BaSrTbTaO6 [F-43m, #216] was studied in HSE06, where its total magnetic moment per atom equals 0.60 μB/atom. Hf2ZrGeO8 [Amm2] was studied in PBE, where its mean atomic volume equals 11.3 Å3/atom. Within r2SCAN, K2Sb4S7 [C2/c, #15] is found to have a theoretical lowest direct bandgap of 1.958 eV. Within rigid-ion Morse (force field), Sr3SnTiO7 [I4mm, #107] (remark: without LO-TO splitting) is found to have a highest phonon wavenumber at q = 0 (without LO–TO splitting) of 786 cm⁻¹.